| crystal | case | method | remark | result |
|---|---|---|---|---|
| a-In-Ga-O (cation ratio In:Ga = 1:1) | O atom (bonded to 4 Ga; 2.57 Å from the defect) at an O vacancy with one H 3.7 Å away (charge -1; as H on metal; the missing O was bonded to 1 In and 2 Ga; the metals nearest to the vacant site are In at 1.5 Å, In at 2.0 Å, In at 2.4 Å, In at 3.3 Å and Ga at 3.3 Å) | HSE06 on r2SCAN geometries | such values missed their lab check; a learned potential made the glass; it may ionize in a larger cell; metals trap two of the electrons, and in HSE06 such forms are almost never as stable as charge +1 | NQCC C_Q for ¹⁷O 3.21 MHz |
| amorphous In-Ga-Zn-O (In:Ga:Zn = 4:2:3) | O atom (bonded to 2 In, 1 Ga and 1 Zn; 2.77 Å from the defect) at an O vacancy with one H 3.7 Å away (charge -1; as H on metal; the missing O was bonded to 1 In, 1 Ga and 2 Zn; the metals nearest to the vacant site are Zn at 1.6 Å, In at 2.0 Å, In at 2.2 Å, Zn at 2.3 Å and Ga at 3.0 Å) | HSE06 on r2SCAN geometries | such values missed their lab check; a learned potential made the glass; it may ionize in a larger cell; metals trap two of the electrons, and in HSE06 such forms are almost never as stable as charge +1 | NQCC C_Q for ¹⁷O 2.06 MHz |
| InGaZnO₄ (amorphous, low density, 4.75 g/cm³) | O atom (bonded to 2 In, 1 Ga and 1 Zn; 2.59 Å from the defect) at an O vacancy with one H 4.1 Å away (charge +1; as H on metal; the missing O was bonded to 2 Ga and 1 Zn; the metals nearest to the vacant site are Zn at 2.0 Å, Ga at 2.5 Å, Ga at 3.3 Å, In at 3.6 Å and In at 3.7 Å) | LAK on r2SCAN geometries | such values missed their lab check; a learned potential made the glass; includes a lasting rearrangement of the glass | NQCC C_Q for ¹⁷O 3.97 MHz |
| amorphous In-Ga-Zn-O (In:Ga:Zn = 2:3:1) | O atom (bonded to 3 Ga; 3.78 Å from the defect) at interstitial H (charge -1; as a hydroxyl; nearest metals Ga at 2.4 Å, Zn at 2.6 Å, In at 2.8 Å, Ga at 3.0 Å and Ga at 3.1 Å) | HSE06 on r2SCAN geometries | such values missed their lab check; a learned potential made the glass; metals trap two of the electrons, and in HSE06 such forms are almost never as stable as charge +1; includes a lasting rearrangement of the glass | NQCC C_Q for ¹⁷O 5.67 MHz |
| a-In-Ga-O (cation ratio In:Ga = 2:1) | O atom (bonded to 1 In and 2 Ga; 3.67 Å from the defect) at interstitial H (charge -1; as H on metal; nearest metals In at 1.9 Å, In at 2.3 Å, Ga at 3.0 Å, Ga at 3.1 Å and In at 3.2 Å) | r2SCAN | such values missed their lab check; a learned potential made the glass; usually not the lowest form at this charge | NQCC C_Q for ¹⁷O 5.18 MHz; electric field gradient asymmetry parameter 0.32 |
| a-Ga-Zn-O (cation ratio Ga:Zn = 5:1) | O atom (bonded to 3 Ga; 3.90 Å from the defect) at an O vacancy (charge 0; the missing O was bonded to 3 Ga; nearest metals Ga at 1.6 Å, Ga at 1.7 Å, Ga at 2.3 Å, Ga at 3.2 Å and Ga at 3.3 Å) | LAK on r2SCAN geometries | such values missed their lab check; a learned potential made the glass; includes a lasting rearrangement of the glass | NQCC C_Q for ¹⁷O 5.51 MHz |
| a-In-Ga-O (cation ratio In:Ga = 1:2) | O atom (bonded to 1 In and 2 Ga; 2.35 Å from the defect) at an O vacancy holding two H (charge 0; as two H on metals; the missing O was bonded to 1 In and 2 Ga; nearest metals Ga at 2.0 Å, Ga at 2.2 Å, In at 2.3 Å, Ga at 2.8 Å and Ga at 3.5 Å) | LAK on r2SCAN geometries | such values missed their lab check; a learned potential made the glass; the sign means little, as η is near 1 | NQCC C_Q for ¹⁷O 4.54 MHz |
| amorphous In-Ga-Zn oxide (In:Ga:Zn = 3:1:2) | O atom (bonded to 4 In; 3.40 Å from the defect) at an O vacancy with one H 2.3 Å away (charge -1; as H on metal; the missing O was bonded to 3 In and 1 Ga; the metals nearest to the vacant site are Ga at 1.8 Å, In at 2.1 Å, In at 2.3 Å, In at 2.7 Å and Zn at 3.0 Å) | HSE06 on r2SCAN geometries | such values missed their lab check; a learned potential made the glass; the structure isn't a minimum in HSE06; it may ionize in a larger cell; metals trap two of the electrons, and in HSE06 such forms are almost never as stable as charge +1 | NQCC C_Q for ¹⁷O 3.61 MHz |
| a-In-Zn-O (cation ratio In:Zn = 2:1) | O atom (bonded to 2 In and 2 Zn; 1.74 Å from the defect) at interstitial H (charge +1; as a hydroxyl; nearest metals Zn at 2.3 Å, In at 2.6 Å, In at 2.7 Å, In at 2.7 Å and In at 2.8 Å) | r2SCAN | such values missed their lab check; a learned potential made the glass; the structure isn't a minimum in HSE06 | NQCC C_Q for ¹⁷O -3.21 MHz; electric field gradient asymmetry parameter 0.66 |
| a-Ga-Zn-O (cation ratio Ga:Zn = 1:5) | O atom (bonded to 1 Ga and 2 Zn; 2.87 Å from the defect) at an O vacancy with one H 2.3 Å away (charge -1; as H on metal; the missing O was bonded to 1 Ga and 3 Zn; the metals nearest to the vacant site are Zn at 1.3 Å, Ga at 1.5 Å, Zn at 2.0 Å, Zn at 2.4 Å and Zn at 3.5 Å) | LAK on r2SCAN geometries | such values missed their lab check; a learned potential made the glass; metals trap two of the electrons, and in HSE06 such forms are almost never as stable as charge +1 | NQCC C_Q for ¹⁷O 2.96 MHz |
| amorphous In-Zn oxide (In:Zn = 5:1) | O atom (neighbours Zn at 2.00 Å (which has 4 O), In at 2.03 Å (5 O), In at 2.23 Å (6 O), In at 2.39 Å (6 O); 2.11 Å from the defect) at an O vacancy (charge +2; the missing O was bonded to 4 In; nearest metals In at 1.8 Å, In at 2.4 Å, In at 2.9 Å, In at 3.0 Å and Zn at 3.2 Å) | HSE06 on r2SCAN geometries | such values missed their lab check; a learned potential made the glass | NQCC C_Q for ¹⁷O -1.78 MHz; electric field gradient asymmetry parameter 0.18 |
| amorphous In-Zn oxide (In:Zn = 1:2) | O atom (bonded to 1 In and 2 Zn; to 1 In and 3 Zn without the defect; 3.45 Å from the defect) at interstitial H (charge +1; as a hydroxyl; nearest metals Zn at 2.3 Å, In at 2.7 Å, Zn at 2.8 Å, In at 2.9 Å and Zn at 3.0 Å) | r2SCAN | such values missed their lab check; a learned potential made the glass; includes a lasting rearrangement of the glass | NQCC C_Q for ¹⁷O 4.88 MHz; electric field gradient asymmetry parameter 0.69 |
| amorphous In-Zn oxide (In:Zn = 1:5) | O atom (bonded to 3 Zn; 3.19 Å from the defect) at an O vacancy with one H 2.2 Å away (charge -1; as H on metal; the missing O was bonded to 4 Zn; the metals nearest to the vacant site are Zn at 1.6 Å, Zn at 1.6 Å, Zn at 1.9 Å, Zn at 2.3 Å and Zn at 3.4 Å) | LAK on r2SCAN geometries | such values missed their lab check; a learned potential made the glass; it may ionize in a larger cell; metals trap two of the electrons, and in HSE06 such forms are almost never as stable as charge +1 | NQCC C_Q for ¹⁷O 4.43 MHz |
| a-In-Ga-O (cation ratio In:Ga = 1:5) | O atom (bonded to 3 Ga; 3.46 Å from the defect) at interstitial H (charge +1; as a hydroxyl; nearest metals Ga at 2.4 Å, Ga at 2.5 Å, Ga at 2.6 Å, Ga at 3.0 Å and Ga at 3.4 Å) | LAK on r2SCAN geometries | such values missed their lab check; a learned potential made the glass | NQCC C_Q for ¹⁷O 5.35 MHz |
| amorphous In-Ga-Zn-O (In:Ga:Zn = 2:1:2) | O atom (bonded to 2 In and 2 Zn at 1.94 to 2.24 Å), defect-free, quenched sample 7 | r2SCAN with semicore states | such values missed their lab check; a learned potential made the glass | NQCC C_Q for ¹⁷O 2.16 MHz |
| a-Ga-Zn-O (cation ratio Ga:Zn = 1:2) | O atom (bonded to 2 Ga and 1 Zn; 2.67 Å from the defect) at interstitial H (charge -1; as a hydroxyl; nearest metals Ga at 2.4 Å, Ga at 2.6 Å, Zn at 2.6 Å, Zn at 2.8 Å and Zn at 3.0 Å) | HSE06 on r2SCAN geometries | such values missed their lab check; a learned potential made the glass; metals trap two of the electrons, and in HSE06 such forms are almost never as stable as charge +1; the sign means little, as η is near 1 | NQCC C_Q for ¹⁷O 5.11 MHz |
| amorphous In-Ga-Zn-O (In:Ga:Zn = 3:2:1) | O atom (bonded to 2 In, 1 Ga and 1 Zn; 3.00 Å from the defect) at interstitial H (charge +1; as a hydroxyl; nearest metals Ga at 2.5 Å, In at 2.6 Å, In at 2.7 Å, In at 2.8 Å and In at 2.8 Å) | r2SCAN | such values missed their lab check; a learned potential made the glass | NQCC C_Q for ¹⁷O 3.84 MHz; electric field gradient asymmetry parameter 0.86 |
| Ga₂O₃ with an amorphous structure | O atom (bonded to 3 Ga; 2.72 Å from the defect) at interstitial H (charge -1; as H on metal; nearest metals Ga at 1.5 Å, Ga at 2.2 Å, Ga at 2.7 Å, Ga at 2.8 Å and Ga at 2.9 Å) | LAK on r2SCAN geometries | such values missed their lab check; a learned potential made the glass; usually not the lowest form at this charge | NQCC C_Q for ¹⁷O 6.06 MHz |
| amorphous In-Ga-Zn-O (In:Ga:Zn = 1:3:6) | O atom (bonded to 1 In and 3 Zn; 2.54 Å from the defect) at interstitial H (charge -1; as H on metal; nearest metals Zn at 1.7 Å, Zn at 1.8 Å, Zn at 1.9 Å, Zn at 2.4 Å and Ga at 3.1 Å) | HSE06 on r2SCAN geometries | such values missed their lab check; a learned potential made the glass; usually not the lowest form at this charge; includes a lasting rearrangement of the glass | NQCC C_Q for ¹⁷O 2.12 MHz |
| amorphous In-Ga-Zn-O (In:Ga:Zn = 4:1:1) | O atom (bonded to 3 In and 1 Zn; 3.84 Å from the defect) at interstitial H (charge -1; as a hydroxyl; nearest metals In at 2.6 Å, In at 2.7 Å, In at 2.7 Å, In at 2.7 Å and In at 2.7 Å) | LAK on r2SCAN geometries | such values missed their lab check; a learned potential made the glass; the structure isn't a minimum in HSE06; it may ionize in a larger cell; metals trap two of the electrons, and in HSE06 such forms are almost never as stable as charge +1 | NQCC C_Q for ¹⁷O -0.56 MHz |
| amorphous In-Ga-Zn-O (In:Ga:Zn = 3:1:1) | O atom (bonded to 2 In, 1 Ga and 1 Zn; 3.17 Å from the defect) at interstitial H (charge -1; as H on metal; nearest metals Zn at 1.6 Å, In at 2.0 Å, In at 2.7 Å, Ga at 3.1 Å and In at 3.4 Å) | LAK on r2SCAN geometries | such values missed their lab check; a learned potential made the glass; usually not the lowest form at this charge | NQCC C_Q for ¹⁷O 3.21 MHz |
| a-In-Ga-O (cation ratio In:Ga = 3:1) | O atom (neighbours Ga at 1.98 Å (which has 4 O), In at 2.15 Å (5 O), In at 2.22 Å (5 O), In at 2.27 Å (5 O); 2.7 Å from the defect) at an O vacancy (charge 0; the missing O was bonded to 4 In; nearest metals In at 1.5 Å, In at 2.2 Å, In at 2.2 Å, In at 2.5 Å and In at 3.7 Å) | LAK on r2SCAN geometries | such values missed their lab check; a learned potential made the glass | NQCC C_Q for ¹⁷O 2.23 MHz; electric field gradient asymmetry parameter 0.17 |
| a-Ga-Zn-O (cation ratio Ga:Zn = 2:1) | O atom (bonded to 2 Ga and 1 Zn; 3.01 Å from the defect) at an O vacancy with one H 2.6 Å away (charge -1; as H on metal; the missing O was bonded to 3 Ga; the metals nearest to the vacant site are Ga at 1.4 Å, Ga at 1.6 Å, Ga at 2.2 Å, Ga at 3.4 Å and Zn at 3.4 Å) | r2SCAN | such values missed their lab check; a learned potential made the glass; metals trap two of the electrons | NQCC C_Q for ¹⁷O 5.72 MHz; electric field gradient asymmetry parameter 0.37 |
| amorphous In-Ga-Zn-O (In:Ga:Zn = 2:1:3) | O atom (bonded to 2 In and 1 Zn; 3.01 Å from the defect) at interstitial H (charge -1; as H on metal; nearest metals Zn at 1.6 Å, In at 1.9 Å, In at 3.1 Å, In at 3.3 Å and Zn at 3.5 Å) | HSE06 on r2SCAN geometries | such values missed their lab check; a learned potential made the glass; usually not the lowest form at this charge | NQCC C_Q for ¹⁷O 4.92 MHz |